Computed values

Sr₂Fe₂Si₂C (space group C2/m) by DFT-r2SCAN (remark: With all its spins parallel, the crystal lies 31 meV per spin above this order in r2SCAN, which is far less than in the model. So its spins don't follow the model, and none of these values can be relied on) => mean spins with what they induce (Fe) 1.14 μB
Mn(NH₃)₂Cl₂ (space group C2/m) by r2SCAN+U+rVV10 => mean spins with what they induce (Mn) 5 μB
Cu₂FeOCl₂ (space group Cmc2₁) by DFT-r2SCAN => mean spins with what they induce (Fe) 3.9 μB
Li₂SrOs₂O₇ (space group I4/mmm) by DFT-r2SCAN => mean spins with what they induce (Os) 2.25 μB